Calculated properties

ditungsten carbide (W2C) (P-31m), vacancy-assisted Ir migration, W-site substitutional–vacancy pair, vacancy also on the W site by PBEsol on r²SCAN geometries (remark: not checked against measurements; activation energies built on it missed their lab check) → migration energy along [001] 2.94 eV, upper limit on the migration energy for diffusion in all three dimensions 3.17 eV, highest saddle-point energy for solute jumps, relative to the most stable solute–vacancy pair 2.18 eV
ZnSe (F-43m) with N on 3.12% of the Se sites (6.9×10²⁰ cm⁻³), periodic array of neutral dopants, at the undoped r2SCAN lattice, no spin-orbit coupling by TASK on r²SCAN geometries (remark: not checked against measurements) → free holes per dopant 1
gaseous SiCl2BrI, name: bromodichloroiodosilane by binary-encounter-Bethe (BEB) theory on G0W0 levels//ωB97X-D3(BJ) (remark: not checked against measurements) → electron energy at which the ionization cross section peaks 62 eV
3C-SiC (F-43m), Al on Si's site next to B on C's site, in its lowest form at each charge by DD-r²SCAN (remark: not checked against measurements) → ε(0/-1) − Ev 1.07 eV, pressure coefficient of the energy separation from the VBM up to the (0/-1) level 1 meV/GPa, ∂(E_CBM − ε(0/-1))/∂P -3 meV/GPa
hydroxylated (010) surface of β-Ga2O3 with terminal and bridging OH densities of 5.8 and 5.8 nm⁻², respectively, reaction O-In(acac)2* + H2O → O-In(OH)(acac)* + Hacac (co-reactant's ligand exchange; following O-H* + In(acac)3 → O-In(acac)2* + Hacac; the grafted In is bonded to one O and two OH of the surface), surface supercell of 1.37 nm² by transition-state theory on rev-vdW-DF2//r²SCAN+rVV10 (remark: r2SCAN+rVV10 missed its lab check on barriers; a higher saddle may lie on the way; a lower path may exist; the barrier may be largely the molecule's release from another site; the reference surface relaxed to a lower form) → base-10 logarithm of the per-site rate (s⁻¹, per free site) of barrier crossing from the gas at 1 Torr and 200 °C -4.6, base-10 logarithm of the per-site rate (s⁻¹, per free site) of barrier crossing from the gas at 1 Torr and 300 °C -3.5, base-10 logarithm of the per-site rate (s⁻¹, per free site) of barrier crossing from the gas at 1 Torr and 400 °C -2.8, log10 of the rate constant in s⁻¹ from the adsorbed state at 100 °C -6.7, log10 of the rate constant in s⁻¹ from the adsorbed state at 200 °C -2.6, log10 of the rate constant in s⁻¹ from the adsorbed state at 300 °C 0.1
amorphous 2:1:1 indium-gallium-zinc oxide, In atom (with a share of the trapped electrons; neighbours O at 2.19, 2.20 and 2.26 Å; nearest metal Zn at 2.61 Å; 2.71 Å from the defect) at interstitial H (charge -1; as a hydroxyl; nearest metals Ga at 2.4 Å, In at 2.5 Å, Ga at 2.7 Å, Zn at 2.7 Å and In at 2.7 Å) by r²SCAN (remark: such values missed their lab check, which had only other elements; a learned potential made the glass; metals trap two of the electrons, and in HSE06 such forms are almost never as stable as charge +1; includes a lasting rearrangement of the glass) → ¹¹⁵In NMR quadrupolar coupling parameter C_Q -355 MHz, asymmetry parameter of the nuclear quadrupole interaction 0.16
gas-phase dissociative ionization e⁻ + BCl(NMe2)2 → BCl(NMe2) + NMe2⁺ (rearranged) + 2 e⁻ by B2GP-PLYP-D3(BJ)//ωB97X-D3(BJ) (remark: not checked against measurements) → 0 K thermochemical threshold energy 10.44 eV
amorphous 3:2:1 indium-gallium-zinc oxide, O atom (bonded to 1 In, 1 Ga and 1 Zn; to 2 In and 1 Ga without the defect; 3.66 Å from the defect) at interstitial H (charge -1; as a hydroxyl; nearest metals Ga at 2.3 Å, Ga at 2.6 Å, Zn at 2.6 Å, Ga at 2.7 Å and In at 2.9 Å) by HSE06 on r²SCAN geometries (remark: such values missed their lab check; a learned potential made the glass; it may ionize in a larger cell; metals trap two of the electrons, and in HSE06 such forms are almost never as stable as charge +1) → ¹⁷O quadrupole coupling C_Q (eQV_zz/h) 4.00 MHz
amorphous 2:3:1 indium-gallium-zinc oxide, Ga atom (bonded to 4 O; 3.89 Å from the defect) at an O vacancy holding one H (charge +1; as H on metal; the missing O was bonded to 2 In, 1 Ga and 1 Zn; nearest metals Ga at 2.1 Å, In at 2.2 Å, Zn at 2.3 Å, In at 2.9 Å and Ga at 3.5 Å) by HSE06 on r²SCAN geometries (remark: such values missed their lab check; a learned potential made the glass) → C_Q (e²qQ/h) of ⁷¹Ga 11.2 MHz
(10-10) surface of GaN with one NH2 bonded to each outermost gallium atom and one H to each outermost nitrogen atom, etch step *NH + HBr(g) → Br (held as an anion, near the surface but with no covalent bond to it) + *NH-H (HBr splitting its H-Br bond), in-plane cell area of 0.99 nm² by r²SCAN+rVV10 (remark: charges from the smooth valence density) → total Bader charge of the gas-derived atoms in the adsorbed product state -0.33 e
hydroxylated monoclinic ZrO2(-111), with 2.3 terminal OH, 2.3 bridging OH and 2.3 H2O per nm², etch step *Zr + *OH + HI(g) → *Zr-I + H2O(g) (HI turning OH into H2O), 1.33 nm² cell by r²SCAN+rVV10 → length of the new zirconium–iodine bond in the reaction product 3.07 angstrom
Ti diffusion along the Ir Σ5(001) twist GB (fcc) by r²SCAN (remark: this method missed its lab check) → Em of the substitutional Ti–Ir vacancy pair along [310] 1.55 eV, Em of the substitutional Ti–Ir vacancy pair along [-130] 1.57 eV, barrier to titanium migration by an interstitial or interstitialcy mechanism along [310] 1.40 eV, barrier to titanium migration by an interstitial or interstitialcy mechanism along [-130] 1.40 eV
amorphous Ga-Zn-O with Ga:Zn = 1:2, O atom (bonded to 2 Ga and 2 Zn; 2.83 Å from the defect) at interstitial H (charge +1; as a hydroxyl; nearest metals Ga at 2.2 Å, Ga at 2.4 Å, Zn at 2.5 Å, Zn at 2.7 Å and Zn at 2.9 Å) by HSE06 on r²SCAN geometries (remark: such values missed their lab check; a learned potential made the glass) → ¹⁷O quadrupole coupling C_Q (eQV_zz/h) 2.38 MHz
Ru(CH3C(CH2)CH3)Cl3 adsorbed on Al/Ru-terminated RuAl(110) by optB88-vdW//rev-vdW-DF2 (remark: the same calculation in rev-vdW-DF2 missed its lab check) → formation energy ΔEf with respect to solid ruthenium and gaseous CH4, HCl and H2 -0.53 eV
diamond-cubic germanium (Fd-3m), substitutional S impurity, at the measured lattice, charge 0, C3v symmetry, atom: the defect's S, with 3 Ge as neighbours by r²SCAN (remark: the structure may be metastable in r2SCAN; may depend on the cell's size and k-points) → on-site IFC along the stiffest principal axis (rest of the lattice fixed) 8.42 eV/Å², middle eigenvalue of the on-site force-constant matrix with all other atoms held fixed 8.41 eV/Å², on-site IFC (softest axis, other atoms fixed) 1.19 eV/Å²
amorphous In-Ga-Zn oxide (In:Ga:Zn = 1:2:1), O atom (bonded to 2 In and 1 Ga; 2.91 Å from the defect) at an O vacancy (charge 0; the missing O was bonded to 1 In and 2 Ga; nearest metals Ga at 1.4 Å, Ga at 1.5 Å, In at 3.3 Å, In at 3.4 Å and Ga at 3.5 Å) by LAK on r²SCAN geometries (remark: such values missed their lab check; a learned potential made the glass; includes a lasting rearrangement of the glass) → ¹⁷O quadrupole coupling C_Q (eQV_zz/h) 5.52 MHz
Al(111) under 3% of biaxial tension by r²SCAN+rVV10 → electron work function 4.02 eV
CH3OH adsorbed on Al-terminated NiAl(100) by r²SCAN+rVV10//rev-vdW-DF2 (remark: the same calculation in rev-vdW-DF2 missed its lab check) → surface binding energy of the adsorbate, Eb (negative if bound) -1.16 eV, E_form (ref. CH4(g), H2O(g), H2(g)) 0.12 eV
monoclinic hafnia, substitutional Mg impurity at the Hf site complexed with a substitutional Nb impurity at the Hf site, charge -2, spin 1/2, about C1 symmetry, nucleus: Nb with 7 O at 1.92 to 2.31 Å, part of the defect and with the most spin by HSE (remark: transition-metal guests' couplings missed their lab check; much of the isotropic part may be the PAW potential's error; the PAW potential put a test molecule's isotropic part far off; the orbital term is left out, and may be large) → principal component of A(⁹³Nb) with the smallest absolute value -28.4 MHz, ⁹³Nb HFC principal value (middle in magnitude) -347 MHz, principal component of A(⁹³Nb) with the largest absolute value -378 MHz, core spin-polarization correction to the Fermi-contact hyperfine parameter a_iso of ⁹³Nb -49.3 MHz
a-InGaZnO4, reaction Zn-O + H2 → Zn-H + H-O of one molecule with one Zn-O bond, at one 1.99 Å bond picked for a low product, with the attacked Zn bonded to 4 O, and the leaving O to 1 Ga, 1 Zn and 1 In at angles of 100° and 116° to the bond, in the product by r²SCAN+rVV10 (remark: a learned potential made the glass; other bonds change too; reducing the cations instead may be far more favourable) → distance of the departing oxygen atom from the attacked zinc atom 3.01 angstrom, distance of the molecule's attacking hydrogen atom from the attacked zinc atom 1.68 angstrom, distance of the transferred hydrogen from the incoming molecule's attacking hydrogen 1.53 angstrom, internuclear distance r from the migrating H to the leaving-group O 0.98 angstrom
amorphous Ga-Zn-O with Ga:Zn = 1:1, Ga atom (bonded to 5 O; 3.48 Å from the defect) at interstitial H (charge -1; as H on metal; nearest metals Ga at 1.6 Å, Zn at 2.2 Å, Ga at 2.5 Å, Zn at 2.9 Å and Zn at 3.0 Å) by r²SCAN (remark: such values missed their lab check; a learned potential made the glass; usually not the lowest form at this charge) → C_Q (e²qQ/h) of ⁷¹Ga -24.4 MHz, asymmetry parameter of the nuclear quadrupole interaction 0.66
N on C's site with added H near the interface of nitrided SiO2 on the polar faces of 4H-SiC, 3.8 Å into 4H-SiC from interface 1, Si face (0001) of 4H-SiC against nitrided SiO2 by TASK (remark: one site in one model; a metastable level in HSE06; its depth differs with its charge; the same calculation in HSE06 missed its lab check) → ε(+2/+1) − E_VBM, 4H-SiC 1.83 eV, ε(+1/0) − E_VBM, 4H-SiC 0.34 eV
homogeneous gas reaction in which Ta(CH3)2Br3 and Al(CH3)3 swap ligands to yield Ta(CH3)3Br2 and Al(CH3)2Br by r²SCAN-D4 on a saddle from the learned potential OrbMol-v2 (remark: not checked against measurements; DFT didn't confirm this saddle) → Eel(TS) − Eel(separated reactants) for singlet step 2 of 2 -42.7 kJ mol⁻¹
H-covered Si(001)-2×1, strained by −3.0% in its plane, neutral In atom on Si's site, 2.22 nm² cell by rev-vdW-DF2//r²SCAN+rVV10 (remark: r2SCAN+rVV10 missed its lab check) → segregation energy from the ninth atomic layer to the top atomic layer (negative if favourable) -0.58 eV, segregation energy L9 → L2, negative if segregation is favoured -0.25 eV, E_seg from layer 9 to layer 3 between dimer rows, negative if favourable -0.37 eV, E_seg(9→3, under a dimer row), negative if favourable 0.02 eV, layer-9-to-layer-4 segregation energy at a between-row site, negative for favourable segregation -0.25 eV, fourth-layer under-dimer-row segregation energy relative to the ninth layer, negative if favourable 0.22 eV